Computed values

Q: What does HSE give for Y12Si5S28 (space group P1)?
A: The calculated band gap is 2.68 eV.
As measured, Y6Si2.5S14 (alloy, hexagonal, P63) has a band gap of 2.4 eV.

Q: What does r²SCAN give for Sn3Ru4Nb (space group I4/mmm) (remark: metallic, and in good metals electrons carry most of the heat)?
A: The bulk over shear modulus is 2.76, the longitudinal sound speed is 5.35 km/s, the transverse sound speed is 2.65 km/s, the mean sound speed is 2.97 km/s, the Debye temperature is 349 K and the minimum lattice thermal conductivity is 0.92 W/(m K).